DFT results

The H(O) defect in wurtzite zinc monoxide (P6_3mc, no. 186) was studied in HSE06, where its shortest H–Zn bond length, q = +1 equals 2.01 Å and its distance of the H atom from the lattice site, charge +1 equals 0.02 Å.
Within DD-RSH-CAM, the H(O) defect in IGZO (R3m, no. 160) (substitutional site 3a, first coordination shell 1 × Ga and 3 × Zn, average site-to-neighbour distance 1.98 Å) is found to have a shortest H–Zn bond length, q = +1 of 1.96 Å and a distance of the H atom from the lattice site, charge +1 of 0.38 Å.
Within HSE06, the H(Se) defect in zinc-blende ZnSe (F-43m, no. 216) is found to have a shortest H–Zn bond length, q = +1 of 1.81 Å and a distance of the H atom from the lattice site, charge +1 of 0.80 Å.